Calculated properties

Compound; Space group; Case; Method; Result
Na2Mn3RuO8; P63mc, No. 186; -; PBE+U; maximum atom-resolved spin moment 4.050 Bohr magnetons
LaCeBr6; P-6, No. 174; -1.5% uniaxial strain along [0001]; GGA-PBE; "maximum atom-resolved spin moment 0.993 Bohr magnetons; σ_uniaxial (tensile > 0) -0.340 GPa"